Calculated properties

crystal & system & theory & remark & energy of the +2/0 transition level relative to the valence-band edge of Si0.75Ge0.25 [eV] \\
\hline
P on Si's site with added H near the interface of SiO2 on Si0.75Ge0.25(001) strained to Si & at a depth of 3.5 Å in the Si0.75Ge0.25 from interface 1 & HISS & one site in one model; the passivant doesn't stay bonded at the defect; the same calculation in HSE06 missed its lab check & 0.20 \\